Computed values

- SnF4(001) facet, ligand transfer F* + Al(CH3)3 → CH3* + AlF(CH3)2, which hands CH3 to a top Sn atom (originally bonded to 6 F), 1.65 nm² surface cell: r2SCAN+rVV10 C-Sn distance at the transition state (a bond that the reaction forms) 3.13 Å, Al-F distance at the transition state (a bond that the reaction forms) 1.96 Å, Al-C distance at the transition state (a bond that the reaction breaks) 2.01 Å, F-Sn distance at the transition state (a bond that the reaction breaks) 1.96 Å, lower bound on the transition state's imaginary frequency 130 cm-1